According to GGA-PBEsol, Sc$_{4}$Ga$_{3}$Si$_{5}$ (Cm) has a formation energy from the elements of -0.54 eV atom⁻¹.
According to optB86b-vdW, PdNb2Te6 (C2/m) (remark: doubtful: it includes the strain energy of another functional's geometry) has a formation energy from the elements of -0.40 eV atom⁻¹.
At the r²SCAN level, CsYO$_{2}$ (R$\bar{3}$m) shows a formation energy from the elements of -2.94 eV atom⁻¹.
At the optB88-vdW level, Na$_{2}$LiRhCl$_{6}$ (R3) (remark: doubtful: it includes the strain energy of another functional's geometry) shows a formation energy from the elements of -1.56 eV atom⁻¹.
At the RPA@r2SCAN level, LiScAuGa (F-43m) shows a formation energy from the elements of -0.63 eV atom⁻¹.
At the optB88-vdW level, Zr$_{2}$PdBi$_{3}$ (P$\bar{4}$m2) shows a formation energy from the elements of -0.34 eV atom⁻¹.
At the PET-MAD-S 1.6 (machine-learned potential) level, Ca2Pt2Cd (Immm) shows a formation energy from the elements of -0.90 eV atom⁻¹.
According to HSE, BaRu$_{2}$Sn$_{2}$ (I4/mmm) has a formation energy from the elements of -0.31 eV atom⁻¹.
At the RPA@r2SCAN level, K$_{3}$RbSeTe (R3m) shows a formation energy from the elements of -1.24 eV atom⁻¹.
At the PET-MAD-S 1.6+D3(BJ) (machine-learned potential) level, Cs3AsS3 (R3m) shows a formation energy from the elements of -1.16 eV atom⁻¹.
At the OFR2 level, Cd$_{2}$ZnHgTe$_{4}$ (Pm) shows a formation energy from the elements of -0.38 eV atom⁻¹.
At the DFT-LDA level, Rb$_{3}$NaI$_{4}$ (Cmmm) (remark: doubtful: it includes the strain energy of another functional's geometry) shows a formation energy from the elements of -1.68 eV atom⁻¹.
At the r²SCAN level, HfZr$_{4}$Ga (P4/mmm) shows a formation energy from the elements of -0.16 eV atom⁻¹.
At the SevenNet-l3i5 (machine-learned potential) level, In$_{2}$Ga$_{3}$N$_{5}$ (I$\bar{4}$m2) shows a formation energy from the elements of -0.24 eV atom⁻¹.
According to DFT-LDA, VTl$_{2}$F$_{4}$ (I4/mmm) (remark: doubtful: it includes the strain energy of another functional's geometry) has a formation energy from the elements of -2.14 eV atom⁻¹.
According to r²SCAN, Cd5STeSe3 (P1) has a formation energy from the elements of -0.73 eV atom⁻¹.